{"formula": "LaYCu2In6", "sg": "Amm2", "xc": "r2SCAN+SOC", "remark": "doubtful: it includes the strain energy of another functional's geometry", "ΔH_f [eV/atom]": -0.42}
{"formula": "Ga2AlBSb4", "sg": "P3m1", "xc": "GGA-PBEsol", "ΔH_f [eV/atom]": 0.14}